Calculated properties

substitution step from [NbO(H2PO4)(OH)2(H2O)2] + H3PO4 to [NbO(H2PO4)2(OH)(H2O)2] + H2O in water, ligand, in any protonation state: phosphate by r2SCAN-D4/SMD//B3LYP-D4 with no outer waters (remark: not checked against measurements, and ωB97M-V/SMD's mean absolute error on binding constants is 9.3 log units) -> log10 equilibrium constant (25 °C) 6.4
tetragonal (P42/nmc) Hf0.25Zr0.75O2 doped with 3.12 at.% Si (cation basis), zero external stress, random alloy modelled by one Zr24Hf7SiO64 SQS by HSE (remark: not checked against measurements) -> mean electronic dielectric constant 4.63
wurtzite GaN (No. 186), nearest-neighbor N_{i}–P_{N} pair, charge 0, spin 1/2, about Cs symmetry, nucleus: P with 1 N at 1.61 Å and 4 Ga at 2.17 to 2.67 Å, part of the defect and with the most spin by HSE -> integrated spin magnetization in the atom's Voronoi volume 0.596 electrons, s-projected spin magnetization within the atom's PAW sphere 0.013 electrons, p-projected spin magnetization within the atom's PAW sphere 0.318 electrons, integrated d spin density inside the atomic PAW sphere 0.008 electrons
amorphous In-Ga-Zn oxide (In:Ga:Zn = 1:1:2), Zn atom (bonded to 4 O at 1.88 to 2.39 Å), defect-free, quenched sample 7 by LAK on r2SCAN geometries (remark: such values missed their lab check; a learned potential made the glass) -> QCC C_Q for Zn-67 55.9 MHz
charge-compensated Gd/Si co-doped polar orthorhombic Hf0.5Zr0.5O2 (Pca2_1) with Gd on 6.25% and Si on 3.12% of cation sites and vacancies on 1.56% of O sites, zero external stress, random alloy modelled by one Zr15Hf14Gd2SiO63 SQS by r2SCAN+rVV10 -> mass density 7.991 g/cm³, effective polar-mode frequency 290 cm⁻¹
CH3CHOH on I-precovered Mo(110) (5.3 I/nm²), periodic surface cell of 1.12 square nanometres by optB88-vdW//rev-vdW-DF2 (remark: the same calculation in rev-vdW-DF2 missed its lab check on clean surfaces; the layer rearranges into a higher form than its reference, and a lower one may exist) -> formation energy relative to CH4(g), H2O(g) and H2(g) 1.83 eV, ΔE_ads relative to the clean surface (positive = weaker adsorption) 0.86 eV
uncovered β-Ga2O3 (010) surface, ordered monolayer of the alcohol C10H5F17O (R-OH → RO* + H*, R = 1H,1H,2H,2H-perfluorodecyl, H* on a surface anion), Γ = 1.46 molecules nm⁻², 1/cell by optB88-vdW on rev-vdW-DF2 geometries (remark: this kind of calculation missed its lab check; such changes were mostly too negative; includes a rearrangement of the surface) -> work function change upon coating (vacuum level shift, no band bending) 0.07 eV
thermal atomic layer deposition of RhSi from Rh(CH2CHCH2)3 and then SiH3Cl on the silicon-terminated RhSi(011) surface (MnP structure, b < a < c), doses: 10 Pa for 2 s then 100 Pa for 10 s, with 5 s purges by a mean-field microkinetic model on rev-vdW-DF2 (worse than guessing on published processes) (remark: this model missed its lab check; growth from the precursor alone may be false; the precursor already loosens a ligand as it lands; the model has no sink for the precursor's carbon, so any that stays limits growth; some by-products' volatility is assumed; rests on which adsorbates are assumed to crowd each other; the precursor may go on decomposing, so the real window may end far lower; the film may be impure; the window has gaps) -> lower limit of the ALD temperature window (scanned from 50 to 400 °C) 75 °C
aqueous Ti-O scission with H3PO4 as the etching species (Ti(OH)3-OTi(OH)3 cluster for TiO2), with 1 additional explicit H₂O, etchant 1 mol/L, path beginning with the incoming ligand binding to the metal by LC-ωPBE-D3(BJ)/SMD//B3LYP-D4 (remark: this method missed its lab check; includes the metal's uptake of water; the metal may hold too few waters; forms with a further bridge, which can be much lower, were left out) -> Gibbs free energy of the third intermediate (bond intact, new non-water ligand on the metal) relative to the separated reactants at 25 °C -13.7 kJ mol⁻¹, G(product complex) − G(separated reactants) at 25 °C -3.3 kJ mol⁻¹
non-crystalline In–Ga–Zn oxide with [In]:[Ga]:[Zn] = 3:1:1, In atom (neighbours O at 2.07, 2.08, 2.09 and 2.33 Å; nearest metal Ga at 2.94 Å; 2.96 Å from the defect) at an O vacancy holding one H (charge 0; as H on metal; the missing O was bonded to 1 In and 3 Zn; nearest metals Zn at 2.0 Å, Zn at 2.0 Å, In at 2.2 Å, Zn at 2.8 Å and In at 3.0 Å) by LAK on r2SCAN geometries (remark: not checked against measurements; a learned potential made the glass; it may ionize in a larger cell; the isotropic part lacks core polarization; this form is never the stable one in HSE06) -> isotropic hyperfine interaction with the indium-115 nucleus 2124 MHz, ¹¹⁵In hyperfine coupling tensor principal component (smallest in magnitude) 2071 MHz, A_mid(¹¹⁵In) (hyperfine principal value of intermediate magnitude) 2077 MHz, strongest principal hyperfine coupling to the indium-115 nucleus 2224 MHz
α-cristobalite SiO2(101) slab with 4.9 single Si–OH groups per square nanometer of surface, reaction O-ZrCl(OH)2* + H2O → O-Zr(OH)3* + HCl (co-reactant's ligand exchange; following O-H* + ZrCl4 → O-ZrCl3* + HCl and then O-ZrCl3* + H2O → O-ZrCl2(OH)* + HCl and then O-ZrCl2(OH)* + H2O → O-ZrCl(OH)2* + HCl; the grafted Zr is bonded to one O and one OH of the surface), computational cell spanning 1.63 nm^2 by r2SCAN+rVV10 (remark: the saddle may be that of another motion) -> change in outward dipole moment per cell from the initial surface to the transition state -0.04 e Å
w-AlN, nearest-neighbor Zr_{Al}–Si_{Al} pair, charge 0, spin 1, about C1 symmetry, nucleus: Al with 4 N at 1.83 to 1.90 Å, 3.21 Å from the atom with the most spin by HSE -> ²⁷Al CQ -4.06 MHz, asymmetry parameter of the electric-field-gradient (EFG) tensor 0.49, integrated spin magnetization in the atom's Voronoi volume 0.018 electrons, s-projected spin magnetization within the atom's PAW sphere 0.003 electrons, p-projected spin magnetization within the atom's PAW sphere 0.004 electrons, integrated d spin density inside the atomic PAW sphere 0.002 electrons
single tantalum adatom at a close-packed step of Ir(100) by transition-state theory on PBEsol with r2SCAN+rVV10's prefactor (remark: the same calculation in r2SCAN+rVV10 missed its lab check on barriers) -> hopping rate per path for step descent at 25 °C 1.6e-26 s⁻¹, hopping rate per path for step descent at 100 °C 7.7e-19 s⁻¹, hopping rate per path for step descent at 250 °C 4.4e-10 s⁻¹, hopping rate per path for step descent at 400 °C 3.1e-05 s⁻¹
hexagonal Ta5N6 (No. 193), diffusion of interstitial Hf by RPBE on r2SCAN geometries (remark: not checked against measurements) -> ΔE (true interstitial − most stable form, on a host atom's site) 0.25 eV
hydroxylated monoclinic ZrO2(001), with 7.5 bridging OH per nm², after replacing 3.7 OH per nm² by Cl, in-plane supercell area: 1.07 nm2 by r2SCAN+rVV10 -> N_broken (back bonds, per cell) 0
α-Al2O3, Fe_{i}, M_tot = 2 μ_B at q = +2, M_tot = 3 μ_B at q = +1, metastable state at q = +2 by HISS (remark: a lower electronic state was found; such values missed their lab check) -> PL band width W(0 K) for electron capture by the +2 state 0.88 eV, PL band width W(0 K) for hole capture by the +1 state 0.83 eV
trigonal Nb2N (No. 162), In_{i} by RPBE on r2SCAN geometries (remark: not checked against measurements; a lower, disordered structure isn't counted; it pushes an atom of N off its site) -> dissolution energy of In, referenced to bulk In 8.58 eV
non-crystalline In–Ga–Zn oxide with [In]:[Ga]:[Zn] = 2:3:1, O atom (bonded to 1 In and 2 Ga; 2.52 Å from the defect) at interstitial H (charge +1; as a hydroxyl; nearest metals Ga at 2.6 Å, Ga at 2.6 Å, In at 2.7 Å, Zn at 2.8 Å and Ga at 2.8 Å) by HSE06 on r2SCAN geometries (remark: such values missed their lab check; a learned potential made the glass; includes a lasting rearrangement of the glass) -> ¹⁷O QCC (C_Q) 3.74 MHz
β-phase Si3N4 (10-10) surface with areal densities of 4.5 NH2/nm² and 4.5 NH/nm², band of the symmetric N-H stretch of hydrogen-bonded NH2 bonded to Si (one mode per cell) at the reacting site after the step N-H* + HfCl4 → N-HfCl3* + HCl, slab model with a cell area of 1.3 nm² by GGA-PBEsol (remark: such values missed their lab check in r2SCAN+rVV10; the product may have lower forms) -> harmonic normal-mode frequency 3326 cm⁻¹
Sb-doped AlN (P63mc, 2.78% of N sites substituted, 1.3×10²¹ cm⁻³), periodically repeated neutral dopants, lattice constants fixed at the undoped r2SCAN values, no SOC by HSE06 on r2SCAN geometries (remark: not checked against measurements) -> computed lowest in-gap impurity band centre, E − E_VBM 1.62 eV, computed bottom of the lowest impurity band in the gap, above the valence band edge 1.58 eV, computed lowest in-gap IB top above the VBM 1.75 eV, occupancy of the lowest in-gap impurity band 100 %, Sb-projected weight of the lowest gap impurity band 54 %, localization on the atoms neighbouring Sb of the lowest in-gap impurity band 14 %
4H-SiC:In (P63mc, 0.781% of C sites, [In] = 3.8×10²⁰ cm⁻³), periodic array of neutral dopants, site beside 4 Si (hexagonal), at the undoped r2SCAN lattice, a competing form, moved to the site beside 4 Si (quasi-cubic), site symmetry 3m by r²SCAN (remark: not checked against measurements) -> energy referenced to the most stable defect geometry with local symmetry 3m 0.08 eV, mean In nearest-neighbour bond length 2.282 Å, d_min(In–NN) 2.255 Å, largest distance from In to a nearest neighbor 2.291 Å, In off-center displacement 0.06 Å, mag. moment/dopant 0.99 Bohr magnetons
isolated Sn adatom on Cu(111) at an A step (square microfacet) by transition-state theory on RPBE with r2SCAN+rVV10's prefactor (remark: the same calculation in r2SCAN+rVV10 missed its lab check on barriers; the prefactor is assumed, and may be tenfold off) -> step-down rate per path via exchange with a step-edge atom at 25 °C 1.1e+09 s⁻¹, step-down rate per path via exchange with a step-edge atom at 100 °C 4.4e+09 s⁻¹, step-down rate per path via exchange with a step-edge atom at 250 °C 2.2e+10 s⁻¹, step-down rate per path via exchange with a step-edge atom at 400 °C 5.4e+10 s⁻¹
the reaction SiH3Cl* → SiH2Cl* + H* on Si-terminated NiSi2(111) precovered with 1.7 PF3 per nm², 1.15 nm² cell by RPBE//rev-vdW-DF2 (remark: the reactant is unbound in this method, so this means little) -> energy barrier for the surface reaction from the adsorbed initial state 0.75 eV
amorphous Ga-Zn oxide (Ga:Zn = 1:1), Zn atom (bonded to 4 O; 3.80 Å from the defect) at an O vacancy (charge 0; the missing O was bonded to 2 Ga and 1 Zn; nearest metals Ga at 1.7 Å, Zn at 1.9 Å, Ga at 2.9 Å, Ga at 3.0 Å and Ga at 3.6 Å) by r²SCAN (remark: not checked against measurements; a learned potential made the glass; includes a lasting rearrangement of the glass; with the core hole its sign may differ) -> initial-state Zn 1s core-level binding energy shift relative to the Zn average in the defect-free film -0.46 eV, Zn 1s BE shift (initial state only, same atom, defective minus pristine) -0.10 eV
hexagonal SiC (No. 186), primary knock-on carbon atom, 4H structure, 0 K, supercell of 192 atoms, struck atom 4-fold coordinated by Si on one of the symmetry-distinct sites, initial velocity ≈3° from [0001] and 68° from the line to a bonded atom, aimed 0.2 Å wide of the Si atom 3.1 Å down the path by r2SCAN molecular dynamics -> maximum PKA displacement at a recoil energy of 97.2 eV 3.36 Å, maximum PKA displacement at a recoil energy of 106 eV 4.92 Å
a-In-Zn-O (cation ratio In:Zn = 1:3), In atom (bonded to 4 O and 1 H; to 5 O without the defect; 1.87 Å from the defect) at interstitial H (charge -1; as H on metal; nearest metals Zn at 1.6 Å, In at 1.9 Å, Zn at 2.7 Å, Zn at 3.0 Å and Zn at 3.1 Å) by LAK on r2SCAN geometries (remark: such values missed their lab check, which had only other elements; a learned potential made the glass; usually not the lowest form at this charge) -> C_Q (e²qQ/h) of ¹¹⁵In -51 MHz
a-In-Zn-O (cation ratio In:Zn = 2:1), O atom (bonded to 4 In; to 3 In and 1 Zn without the defect; 3.12 Å from the defect) at interstitial H (charge -1; as H on metal; nearest metals Zn at 1.7 Å, In at 1.9 Å, In at 2.7 Å, In at 3.1 Å and In at 3.2 Å) by r²SCAN (remark: not checked against measurements; a learned potential made the glass; usually not the lowest form at this charge; without the cell's charged background, about 0.2 eV higher per unit of positive charge; with the core hole its sign may differ) -> initial-state O 1s core-level binding energy shift relative to the O average in the defect-free film -0.16 eV, O 1s BE shift (initial state only, same atom, defective minus pristine) -0.16 eV
Al diffusion in bulk hcp Ru by r²SCAN (remark: this method missed its lab check) -> Em of the substitutional Al–Ru vacancy pair 2.12 eV
bare (100)-oriented TiN surface, ordered monolayer of the phosphonic acid C18H39O3P (R-PO(OH)2 → RPO3H* + ½ H2, R = octadecyl), Γ = 3.2 molecules nm⁻², 2/cell by rev-vdW-DF2 (remark: this kind of calculation missed its lab check; such tilts were far too large) -> tail tilt ⟨θ⟩ from the surface normal 56 °
splitting of adsorbed SiCl3F into adsorbed SiCl2F and one chlorine adatom on the silicon-terminated (210) face of HfSi (axis lengths b < c < a) by r2SCAN+rVV10//rev-vdW-DF2 (remark: not checked against measurements) -> ΔEr (each adsorbed species calculated separately) -2.03 eV
ZB GaAs, Pt_{i}, charge +1, spin 1/2, about C1 symmetry, nucleus: As with 4 Ga at 2.45 to 2.46 Å, 3.77 Å from the atom with the most spin by DD-PBE0 on HSE06 geometries (remark: the isotropic part lacks core polarization) -> A_iso(⁷⁵As) 20.4 MHz, axial hyperfine interaction parameter b for ⁷⁵As (where A∥ = a + 2b) 6.46 MHz
Mo3Al (Pm-3n), Cr3Si-type structure, in tension along [110], other stresses relaxed by RPBE -> true tensile stress σ at ε = 1% 2.74 GPa, true tensile stress σ at ε = 2.5% 6.57 GPa, true tensile stress σ at ε = 5% 12.3 GPa, true tensile stress σ at ε = 7.5% 17.0 GPa, true tensile stress σ at ε = 10% 20.8 GPa, true tensile stress σ at ε = 12.5% 23.7 GPa